DFT results

1. Ti₂Rh₂Zn₃ (C2/m): r²SCAN shear modulus 52.4 GPa, Young's modulus 139 GPa, Poisson ratio 0.33, density 8.01 g/cm³, hydrostatic bulk modulus 125 GPa, universal anisotropy index 1.3
2. tetragonal Al₂S₃: r²SCAN shear modulus 44.9 GPa, Young's modulus 113 GPa, Poisson ratio 0.26, density 2.68 g/cm³, hydrostatic bulk modulus 78.5 GPa, universal anisotropy index 1.0 [observed: Al2S3 (wurtzite, P63mc): density 2.55 g/cm³]
3. Na2US3 (C2/m): r²SCAN shear modulus 25.1 GPa, Young's modulus 62.5 GPa, Poisson ratio 0.24, density 4.54 g/cm³, hydrostatic bulk modulus 40.0 GPa, universal anisotropy index 0.18
4. Ca2RuRhGe2 (P-4m2): r²SCAN shear modulus 48.1 GPa, Young's modulus 119 GPa, Poisson ratio 0.24, density 5.84 g/cm³, hydrostatic bulk modulus 73.3 GPa, universal anisotropy index 0.73